Formula & Case & Method & Remark & ¹⁷O quadrupolar coupling constant C_Q [MHz] \\
\hline
amorphous InGaZnO$_4$ quenched at 270 K/ps & O atom (bonded to 1 In, 1 Ga and 1 Zn; 3.40 Å from the defect) at an O vacancy (charge 0; the missing O was bonded to 2 Ga and 1 Zn; nearest metals Zn at 1.6 Å, Ga at 1.8 Å, Ga at 1.8 Å, Zn at 3.2 Å and In at 3.4 Å) & LAK on r²SCAN geometries & such values missed their lab check; a learned potential made the glass & -4.90 \\